Computed values

Crystal  Case  Theory  Remark  Result
gaseous GaH  name: gallium monohydride  ωB97X-D3(BJ)  -  stockholder (Hirshfeld) charge on Ga 0.21 e; stockholder (Hirshfeld) charge on H -0.21 e
gaseous GaH(OEt)⁺  singlet, cation of: ethoxohydridogallium  ωB97X-D3(BJ)  -  stockholder (Hirshfeld) charge on Ga 0.92 e; q_Hirshfeld(terminal H on central Ga) 0.03 e; ethoxide ligand charge (Hirshfeld) 0.05 e
gaseous GaHMe⁻  singlet, anion of: hydrido(methyl)gallium  ωB97X-D3(BJ)  -  stockholder (Hirshfeld) charge on Ga -0.32 e; q_Hirshfeld(terminal H on central Ga) -0.27 e; q_Hirshfeld(CH₃) -0.41 e
gaseous GaBr3(CO)⁺  doublet, cation of: tribromo(carbonyl)gallium  ωB97X-D3(BJ)  -  stockholder (Hirshfeld) charge on Ga 0.45 e; least positive Hirshfeld charge at a single Br center -0.01 e; most positive Hirshfeld charge on a single Br atom 0.14 e; q_Hirshfeld(CO) 0.29 e; Hirshfeld Nα − Nβ for the Ga atom 0.01; minimum stockholder (Hirshfeld) spin population at an individual Br atom 0.00
gaseous GaF2⁺  singlet, cation of: gallium difluoride  ωB97X-D3(BJ)  -  stockholder (Hirshfeld) charge on Ga 1.28 e; Hirshfeld net atomic charge on each fluorine -0.14 e
gaseous GaH3(py)⁺  doublet, cation of: trihydrido(pyridine)gallium  ωB97X-D3(BJ)  -  stockholder (Hirshfeld) charge on Ga 0.51 e; minimum Hirshfeld atomic charge among terminal H atoms on the central Ga -0.07 e; maximum Hirshfeld charge among terminal H ligands on the Ga center 0.02 e; Hirshfeld charge on the pyridine ligand 0.52 e; Hirshfeld Nα − Nβ for the Ga atom 0.32; min ρ_spin(terminal H on central Ga, Hirshfeld) -0.01
gaseous GaO2  name: gallium dioxide  ωB97X-D3(BJ)  -  stockholder (Hirshfeld) charge on Ga 0.70 e; least positive Hirshfeld charge at a single O center -0.48 e; most positive Hirshfeld charge on a single O atom -0.22 e; Hirshfeld Nα − Nβ for the Ga atom 0.01; minimum stockholder (Hirshfeld) spin population at an individual O atom 0.08; max. Hirshfeld spin on any one O atom 0.91
gaseous GaMe2(SH)⁻  doublet, anion of: dimethyl(sulfanyl)gallium  ωB97X-D3(BJ)  -  stockholder (Hirshfeld) charge on Ga 0.04 e; Hirshfeld charge q(CH3) of each methyl ligand -0.32 e; Hirshfeld charge of the sulfanyl group -0.39 e; Hirshfeld Nα − Nβ for the Ga atom 0.70; sum of Hirshfeld atomic spin populations within each CH3 ligand 0.1; Hirshfeld spin population on the sulfanyl ligand 0.09
gaseous GaCl(NMe2)2  name: chlorobis(dimethylamido)gallium  ωB97X-D3(BJ)  -  stockholder (Hirshfeld) charge on Ga 0.54 e; stockholder (Hirshfeld) charge on Cl -0.24 e; Hirshfeld charge per dimethylamido ligand -0.15 e
gaseous GaH2(PH3)  name: dihydrido(phosphine)gallium  ωB97X-D3(BJ)  -  stockholder (Hirshfeld) charge on Ga 0.05 e; Hirshfeld atomic charge of each terminal H bound to the Ga centre -0.14 e; sum of Hirshfeld atomic charges over the phosphine ligand 0.22 e; Hirshfeld Nα − Nβ for the Ga atom 0.72; spin population (Hirshfeld) of each terminal hydrogen attached to the central gallium 0.06; Hirshfeld spin population (Nα − Nβ) of the phosphine moiety 0.16
gaseous GaH3(thf)⁻  doublet, in loosely held pieces, anion of: trihydrido(tetrahydrofuran)gallium  ωB97X-D3(BJ)  the ion is at best metastable  stockholder (Hirshfeld) charge on Ga -0.24 e; Hirshfeld Nα − Nβ for the Ga atom 0.82
gaseous GaH3(AsH3)⁺  doublet, cation of: (arsine)trihydridogallium  ωB97X-D3(BJ)  -  stockholder (Hirshfeld) charge on Ga 0.45 e; minimum Hirshfeld atomic charge among terminal H atoms on the central Ga -0.05 e; maximum Hirshfeld charge among terminal H ligands on the Ga center 0.03 e; Hirshfeld charge on the arsine ligand 0.53 e; Hirshfeld Nα − Nβ for the Ga atom 0.36; min ρ_spin(terminal H on central Ga, Hirshfeld) 0.00
gaseous GaMe2Et⁺  doublet, cation of: ethyldimethylgallium  ωB97X-D3(BJ)  -  stockholder (Hirshfeld) charge on Ga 0.68 e; Hirshfeld charge q(CH3) of each methyl ligand 0.00 e; Hirshfeld fragment charge of C2H5 0.32 e; Hirshfeld Nα − Nβ for the Ga atom 0.15; sum of Hirshfeld atomic spin populations within each CH3 ligand 0.05; Hirshfeld-integrated spin density on the ethyl moiety 0.75
gaseous GaF3(PMe3)⁺  doublet, in loosely held pieces, cation of: trifluoro(trimethylphosphine)gallium  ωB97X-D3(BJ)  -  stockholder (Hirshfeld) charge on Ga 0.86 e; least positive Hirshfeld charge at a single F center -0.26 e; most positive Hirshfeld charge on a single F atom -0.24 e; Hirshfeld Nα − Nβ for the Ga atom 0.02; minimum stockholder (Hirshfeld) spin population at an individual F atom 0.00; max. Hirshfeld spin on any one F atom 0.02
gaseous Ga(acac)3⁺  doublet, cation of: tris(acetylacetonato)gallium  ωB97X-D3(BJ)  -  stockholder (Hirshfeld) charge on Ga 0.55 e; least positive Hirshfeld charge on one acetylacetonato ligand -0.05 e; most positive Hirshfeld charge on one acetylacetonato ligand 0.53 e; Hirshfeld Nα − Nβ for the Ga atom 0.01; lowest Hirshfeld spin population on one acetylacetonato ligand 0.00; highest Hirshfeld spin population on one acetylacetonato ligand 0.98
gaseous GaClBr⁺  singlet, cation of: bromochlorogallium  ωB97X-D3(BJ)  -  stockholder (Hirshfeld) charge on Ga 0.82 e; stockholder (Hirshfeld) charge on Cl 0.04 e; stockholder (Hirshfeld) charge on Br 0.14 e
gaseous GaMe2Et  name: ethyldimethylgallium  ωB97X-D3(BJ)  -  stockholder (Hirshfeld) charge on Ga 0.52 e; Hirshfeld charge q(CH3) of each methyl ligand -0.17 e; Hirshfeld fragment charge of C2H5 -0.16 e
gaseous GaMeEt  name: ethyl(methyl)gallium  ωB97X-D3(BJ)  -  stockholder (Hirshfeld) charge on Ga 0.34 e; q_Hirshfeld(CH₃) -0.17 e; Hirshfeld fragment charge of C2H5 -0.16 e; Hirshfeld Nα − Nβ for the Ga atom 0.71; Hirshfeld spin population on the methyl ligand 0.13; Hirshfeld-integrated spin density on the ethyl moiety 0.16
gaseous GaBr3(NCMe)⁺  doublet, cation of: (acetonitrile)tribromogallium  ωB97X-D3(BJ)  -  stockholder (Hirshfeld) charge on Ga 0.46 e; least positive Hirshfeld charge at a single Br center -0.07 e; most positive Hirshfeld charge on a single Br atom 0.10 e; Hirshfeld charge on the acetonitrile ligand 0.41 e; Hirshfeld Nα − Nβ for the Ga atom 0.01; minimum stockholder (Hirshfeld) spin population at an individual Br atom 0.00
gaseous Ga(SiH3)⁺  doublet, cation of: (silyl)gallium  ωB97X-D3(BJ)  -  stockholder (Hirshfeld) charge on Ga 0.68 e; q_Hirshfeld(SiH3) 0.32 e; Hirshfeld Nα − Nβ for the Ga atom 0.54; Hirshfeld spin population of the silyl group 0.46
gaseous GaF2Cl⁺  doublet, cation of: chlorodifluorogallium  ωB97X-D3(BJ)  -  stockholder (Hirshfeld) charge on Ga 0.96 e; Hirshfeld net atomic charge on each fluorine -0.19 e; stockholder (Hirshfeld) charge on Cl 0.43 e; Hirshfeld Nα − Nβ for the Ga atom 0.02; per-atom F Hirshfeld spin population 0.01; Hirshfeld Nα − Nβ for the Cl atom 0.97
gaseous Ga(GeH3)Cl2⁺  doublet, cation of: dichloro(germyl)gallium  ωB97X-D3(BJ)  -  stockholder (Hirshfeld) charge on Ga 0.59 e; Hirshfeld charge on the germyl ligand 0.47 e; Hirshfeld net atomic charge on each chlorine -0.03 e; Hirshfeld Nα − Nβ for the Ga atom 0.25; Hirshfeld spin population on the germyl ligand 0.50; per-atom Cl Hirshfeld spin population 0.13
gaseous GaH2(OH2)  name: aquadihydridogallium  ωB97X-D3(BJ)  -  stockholder (Hirshfeld) charge on Ga 0.11 e; Hirshfeld atomic charge of each terminal H bound to the Ga centre -0.15 e; Hirshfeld charge on the aqua ligand 0.20 e; Hirshfeld Nα − Nβ for the Ga atom 0.80; spin population (Hirshfeld) of each terminal hydrogen attached to the central gallium 0.09; Hirshfeld spin population on the aqua ligand 0.03
gaseous GaH2(PH3)⁻  singlet, anion of: dihydrido(phosphine)gallium  ωB97X-D3(BJ)  -  stockholder (Hirshfeld) charge on Ga -0.43 e; Hirshfeld atomic charge of each terminal H bound to the Ga centre -0.25 e; sum of Hirshfeld atomic charges over the phosphine ligand -0.08 e